ωB97X-V run on gaseous Ru(Me-amd)(CH3O)(CO)2, Me-amd: N,N'-dimethylacetamidinate finished: dipole moment μ = 3.77 D